Calculated properties

compound  case  theory  remark  result
SiH2Cl2 adsorbed on Si-terminated CoSi2(111) precovered with 4.0 (Cp) per nm²  1.49 nm² cell  r²SCAN+rVV10//rev-vdW-DF2  the same calculation in rev-vdW-DF2 missed its lab check on clean surfaces; the layer has a lower arrangement that the search missed  ΔE_ads (negative for stable adsorption) -0.45 eV
MeOH adsorbed on bare rutile GeO2(110)  coverage 0.93 per nm², intact  ωB97M-V//r²SCAN+rVV10  depends on the slab's thickness  binding energy to the surface (negative if bound) -1.74 eV
RuO4 adsorbed on GaN(0001), with NH2 on three in four of the top Ga atoms and NH3 on the rest  coverage 0.95 per nm², intact  RPBE-D3//r²SCAN+rVV10  not checked against measurements; the gap nearly closes, so it's sensitive to the cell and method; the slab has an unscreened polarization field  binding energy to the surface (negative if bound) -0.46 eV
CH3CH(CH3)OH adsorbed on Mo(110) precovered with 5.3 Br per nm²  1.12 nm² cell  RPBE//rev-vdW-DF2  the same calculation in rev-vdW-DF2 missed its lab check on clean surfaces; the layer rearranges into a higher form than its reference, and a lower one may exist  ΔE_ads (negative for stable adsorption) 0.28 eV; shift in adsorption energy vs. the clean surface (positive if weaker) 0.42 eV